{"compound": "Sc3C2", "space_group": "P-3m1", "system": "neutral Va_C center, 35-atom cell, C-rich growth conditions", "method": "rMS-RPBEl", "remark": "doubtful: it includes the strain energy of another functional's geometry", "defect formation energy [eV]": 0.37}
{"compound": "YZnIn6", "space_group": "P4/mmm", "system": "Al substituting for In (site 1 of 2), 1 in 24", "method": "r²SCAN", "density of states within about 0.4 eV of the Fermi level [states/eV per atom]": 0.453}
{"compound": "SrNbIr", "space_group": "P4/nmm", "method": "MS-PBEl", "density of states within about 0.2 eV of the Fermi level [states/eV per atom]": 0.764}
{"compound": "Sc5Ir4Ga (110)", "space_group": "P4/mmm", "system": "slab thickness = 9.1 Å", "method": "r²SCAN", "mean distance to the nearest neighbour [Å]": 2.720, "distance between the film's outermost nuclei [Å]": 7.086, "shortest distance between two atoms [Å]": 2.623}